Calculated properties

HSE06 run on AuO [C2/c], (001) surface, 7.7 Å film finished: work function = 5.90 eV
PBEsol run on Hf5WCu2 [Fmmm] (remark: doubtful: the cells may differ in a second way, such as a distortion that only some of them made, so their differences needn't come from the stated change) finished: volume per atom = 18.0 A^3/atom
HSE06 run on MoPt3 [P4/mmm], neutral Pt-on-Mo antisite, 36-atom cell, Mo-rich (remark: doubtful: it includes the strain energy of another functional's geometry) finished: formation energy = 0.90 eV
LDA run on Mg14NbBi [P-6m2] finished: density of states within about 0.4 eV of the Fermi energy = 0.509 states/eV per atom
HSEsol run on HfTiW14 [Cmmm], neutral v_W defect (site 3 of 6), 32-atom cell finished: density of states within about 0.4 eV of the Fermi energy = 0.441 states/eV per atom
r2SCAN run on Al4HfZr2C6 [R3m], neutral C vacancy (site 1 of 6), 52-atom cell, from the pure elements (remark: doubtful) finished: formation energy = 0.56 eV
vdW-DF-C09 run on BiGaO3(001) [P21/c], 7.5 Å film (remark: doubtful: it includes the strain energy of another functional's geometry) finished: surface formation energy = 0.66 J m-2
HSE06 run on Hf3IrAl3Si2(10-10) [P-62m], 11.3 Å film finished: work function = 3.62 eV
HSE06 run on La2Pt4NiGa3 [P-4m2], neutral Ga vacancy (5-fold site), 30-atom cell finished: density of states within about 0.4 eV of the Fermi energy = 0.450 states/eV per atom
r2SCAN+D3(BJ) run on TiP2S6 [R3], neutral v_S defect (site 1 of 2), 36-atom cell, from the pure elements finished: formation energy = 1.60 eV
PBEsol run on Rh3Ni4 [I4/mmm] finished: magnetic moment = 0.49 μB per atom
r2SCAN run on La2Au3Zn4Ga [P-4m2] finished: lattice constant a = 4.326 angstrom, c lattice constant = 10.92 angstrom
PBEsol run on Ba2Pt6GaAs(11-20) [R-3m], 13.4 Å film finished: surface formation energy = 1.01 J m-2
PBEsol run on Sn2GeSi3N8 [C2/m], Sb_Si defect (6-fold site), 1 in 6 (remark: doubtful: the cell isn't fully relaxed) finished: energy of substitution = 4.18 eV
r2SCAN run on Ti2W2C3 [R3m], Hf_Ti defect (3-fold site), 1 in 8 finished: lattice constant a = 3.065 angstrom, c lattice constant = 29.75 angstrom, average distance from the impurity site to the 3 nearest atoms = 2.175 angstrom, change in cell volume per atom = 1.486 %
RS-DDH run on RbTl2InBr4 [P2/m], neutral Tl_Br defect (next to 1 In, 2 Rb and 3 Tl), 32-atom cell finished: calculated HOMO-LUMO gap = 0.620 eV